Calculated properties

[HSE06] monoclinic HfO2 (space group P21/c), magnesium–silicon complex (Mg_Hf–Si_Hf), charge -1, spin 1/2, about C1 symmetry, nucleus: Hf with 7 O at 2.06 to 2.24 Å, 3.06 Å from the atom with the most spin (remark: this charge is never the stable one; the isotropic part lacks core polarization): ¹⁷⁷Hf A-tensor eigenvalue of smallest magnitude = -8.42 MHz, ¹⁷⁷Hf HFC principal value Aii (second largest in magnitude) = -8.51 MHz, ¹⁷⁷Hf principal hyperfine coupling constant (largest in magnitude) = -9.73 MHz